Simulation summary

Crystal	Symmetry	Case	Functional	Magnetic moment per atom [μB per atom]
rhombohedral Bi2RuFeO6	R3	-1% (0001) biaxial strain	GGA-PBEsol	0.4